Simulation summary

Q: What does r²SCAN give for Li$_{2}$GeIrO$_{6}$ [No. 34]?
A: The net magnetic moment μ is 0.00 μB per atom.

Task: estimate the r²SCAN result for In3Mo4N8 [P63/mmc].
Answer: net magnetic moment μ 0.00 μB per atom

Q: What does r2SCAN+rVV10 give for Pd$_{4}$Ge$_{3}$Te$_{5}$ [No. 146]?
A: The net magnetic moment μ is 0.00 μB per atom.

Q: What does r²SCAN give for TiMo [No. 221]?
A: The net magnetic moment μ is 0.00 μB per atom.

Task: estimate the r²SCAN result for SrCuScF$_{6}$ [No. 189].
Answer: net magnetic moment μ 0.00 μB per atom

Q: What does r2SCAN+U+rVV10 give for Pb$_{2}$Cu$_{9}$O$_{8}$ [No. 2] (remark: the magnetic order is undecided)?
A: The net magnetic moment μ is 0.05 μB per atom.

Q: What does r²SCAN give for h-BN-type MgO?
A: The net magnetic moment μ is 0.00 μB per atom.

Q: What does r2SCAN+U give for Cu$_{3}$O$_{4}$ [No. 14]?
A: The net magnetic moment μ is 0.00 μB per atom.

Task: estimate the r²SCAN result for ZnHfMoO$_{6}$ [No. 141].
Answer: net magnetic moment μ 0.00 μB per atom

Task: estimate the r²SCAN result for AgHg$_{3}$Si$_{2}$OF$_{13}$ [No. 160].
Answer: net magnetic moment μ 0.00 μB per atom

Q: What does r²SCAN give for Nb$_{2}$V$_{5}$Cu$_{3}$ [No. 129]?
A: The net magnetic moment μ is 0.00 μB per atom.

Q: What does r²SCAN give for Nb2Mo2Mn8InAlSn2 [P4/mmm]?
A: The net magnetic moment μ is 1.38 μB per atom.

Q: What does r²SCAN give for Ta$_{3}$BC$_{2}$ [No. 47]?
A: The net magnetic moment μ is 0.00 μB per atom.

Q: What does r²SCAN give for MgAl$_{2}$TiO$_{6}$ [No. 14]?
A: The net magnetic moment μ is 0.00 μB per atom.

Q: What does r²SCAN give for NaPb$_{3}$PmO$_{5}$ [No. 2] (remark: 4f moments left out)?
A: The net magnetic moment μ is 0.00 μB per atom.

Task: estimate the r²SCAN result for RbBeNbO$_{4}$ [No. 33].
Answer: net magnetic moment μ 0.00 μB per atom